Simulation summary

HSE06 predicts that the point defect Mnᵢ in GaSb (remark: the guest may have taken a host atom's site; this charge state isn't settled) has a closest manganese–gallium distance, charge state -1 of 2.59 Å.